{"compound": "CsCoO2", "space_group": "C2", "system": "transition: Néel", "method": "PBE+U linear response", "linear-response Curie–Weiss temperature Θ_CW [K]": -1026, "spin-wave bandwidth (linear response) [meV]": 163, "spin-wave velocity v_sw from linear-response theory [km/s]": 52.6}
{"compound": "Cd2HfTiO6", "space_group": "R3", "method": "DFT (r2SCAN)", "density ρ [g cm⁻³]": 7.59, "formation energy with respect to competing phases [meV per atom]": 37, "cohesion energy [eV per atom]": 5.65}